Computed values

- tetragonal Sc₅Co₄Pt intermetallic (P4/mmm): PET-OMat-S (machine-learned potential) ΔE_f -0.53 eV atom⁻¹